Calculated properties

At the GGA-PBEsol level, BeZnSTe (R3m) (+0.8% uniaxial strain along [0001]) shows an average volume per atom of 21.0 Å3/atom. At the HSEsol level, CaEuPdPtGe₆ (Amm2) shows an average volume per atom of 19.5 Å3/atom. At the PET-OMAD-S (machine-learned potential) level, BaPtZn₃ (I4mm) shows an average volume per atom of 20.7 Å3/atom. According to vdW-DF2, ScFBrI (R3m) has an average volume per atom of 25.4 Å3/atom. According to GGA-PBEsol, LaTi₂Ge₄ (I4/mmm) has an average volume per atom of 18.1 Å3/atom. At the TM level, stannite CuZn₂InS₄ shows an average volume per atom of 20.1 Å3/atom. According to HSE, LaTaN2O (Fmm2) has an average volume per atom of 13.1 Å3/atom. At the PET-OMat-S (machine-learned potential) level, Ti₃Si₄C₇ (R3m) (-2% biaxial strain in the (10-10) plane) shows an average volume per atom of 11.4 Å3/atom. At the LDA level, Pb₄SnTe₅ (Immm) shows an average volume per atom of 31.7 Å3/atom. According to LDA, MoMnAl (I4mm) has an average volume per atom of 12.9 Å3/atom. At the r2SCAN+SOC level, BaPdInAl₂ (I4mm) shows an average volume per atom of 23.9 Å3/atom. At the r2SCAN+D3(BJ) level, ScClI2 (C2/m) shows an average volume per atom of 35.8 Å3/atom.